Simulation summary

* Fe6PtNi (P4/mmm): r²SCAN net magnetic moment 2.33 μB/atom
* Fe3Co2 (C2/m): PET-OMat-S (machine-learned potential) volume 11.5 Å³/atom
* NaScNb2O6 (P4/mmm): PBE density of states within about 0.2 eV of the Fermi level 0.555 states/eV per atom
* Cd3Cu5 (Pmm2): PET-MAD-S 1.6 (machine-learned potential) formation energy 0.13 eV/atom
* LiPF6 (R-3): PBEsol mean electron effective mass 0.84 m_e
* ScBN2 (P3m1): GW (G0W0 from PBE) calculated smallest direct gap 3.039 eV
* Ge4SSeTe2 (C2/m): LDA (remark: doubtful: it includes the strain energy of another functional's geometry) formation energy -0.15 eV/atom
* Mg2CdZnO4 (Pm), -1.6% (001) biaxial strain: HSE06@PBE calculated smallest direct gap 2.688 eV
* YLuO3 (R3c): MACE-MPA-0 (machine-learned potential) formation energy -3.75 eV/atom
* In4BP5 (Cm), +2% (001) biaxial strain: HSE06@PBE calculated smallest direct gap 1.257 eV
* Sb2SSeI2 (P2_1/m), -2.4% [001] uniaxial strain, lateral dimensions fixed: PBE+D3(BJ) (remark: doubtful) hole mass (harmonic mean over directions) 0.942 m_e
* Sc2InGaO6 (R3), +1.5% biaxial strain in the (0001) plane: HSE06 calculated smallest direct gap 4.506 eV
* HfVN2 (P-6m2), in the HfTiN2 lattice: PBEsol density of states within about 0.2 eV of the Fermi level 0.622 states/eV per atom, mean Fermi velocity 2.979 10⁵ m/s
* CoRuSi2 (P4/mmm): PBEsol density of states within about 0.2 eV of the Fermi level 0.458 states/eV per atom, mean Fermi velocity 3.876 10⁵ m/s
* HfSiO4 (F-43m): PBE (remark: doubtful) hole mass (harmonic mean over directions) 1.956 m_e
* AlIn2GaO6 (R3): PBEsol (remark: doubtful) hole mass (harmonic mean over directions) 1.849 m_e